According to ωB97M-V//r2SCAN+rVV10 with a CCSD(T) cluster correction, the etch step (*O)3SiF + HF(g) + NH3(g) → (*O)2SiF2 + *OH + NH3(g) (HF breaking the Si-O back bond, with NH3 as the proton's relay) on amorphous SiO2 with an OH coverage of 4.1 nm⁻² (at a site where one Si atom starts bonded to F at 1.59, O at 1.60, O at 1.63, O at 1.63 Å, 1.45 nm² cell) (remark: not checked against measurements; a proton is already shared or passed in the adsorbed state; one patch of a glass that a learned potential made; one site of one small amorphous model; the reference surface relaxed to a lower form; the surface is metastable, as it has a lower form) has a co-adsorption energy of both molecules before reaction (negative if bound) of -1.41 eV.